DFT results

Crystal & Case & Theory & Remark & Adsorbate-induced shift in the spin moment of the FM slab [μB per molecule] \\
\hline
pristine (111) facet of Ni & ordered monolayer of the amine C12H27N (R-NH2 → RNH2*, R = dodecyl), molecules packed at 4.81 per nm², 1 to a cell & rev-vdW-DF2 & not checked against measurements; uncertain by about 0.2 μB & -0.2 \\